Computed values

LAK on r2SCAN+rVV10 geometries gives 2H-phase MoS2 (P63/mmc) with 2.08% As-for-S substitution (dopant concentration 7.7×10²⁰ cm⁻³) (bulk layered host at its undoped r2SCAN+rVV10 lattice constants, regularly spaced neutral dopants, without spin-orbit effects) (remark: not checked against measurements) an energy of the conduction valley at K relative to the band edge (undoped host) of 0.039 eV and a change on doping in the energy of the conduction valley at K relative to the band edge of 0.025 eV.
LAK on r2SCAN geometries gives an O atom (bonded to 1 In, 1 Ga and 2 Zn; 2.83 Å from the defect) at an O vacancy holding two H (charge +2; as one H on metal and a hydroxyl; the missing O was bonded to 3 In and 1 Zn; nearest metals In at 2.1 Å, In at 2.1 Å, In at 2.6 Å, Zn at 2.7 Å and Ga at 3.2 Å) in amorphous InGaZnO4 generated with a cooling rate of 3 K/ps (remark: such values missed their lab check; a learned potential made the glass) an electric quadrupole coupling constant C_Q of the O-17 nucleus of 2.29 MHz.
rev-vdW-DF2//r2SCAN+rVV10 gives F2 adsorbed on fluorinated monoclinic HfO2(-111), with 18.3 F per nm² (coverage 0.76 per nm², reacted: split into 2 × F (on Hf), 1 F-F bond opened) (remark: not checked against measurements; the surface is metastable, as it has a lower form; other products may be lower) an energy of reactive adsorption from the gas phase, negative for exothermic adsorption of -3.35 eV.
harmonic transition-state theory on rev-vdW-DF2 gives the reaction MoO2I* → MoO2* + I* on Mo(110) (remark: this method missed its lab check on barriers; a bond is so stretched that an adsorbate may be little more than its pieces) a log10(k_1/s⁻¹), forward step, T = 200 °C of 11.1, a log10(k_1/s⁻¹), forward step, T = 300 °C of 11.3 and a log10(k_1/s⁻¹), forward step, T = 400 °C of 11.4.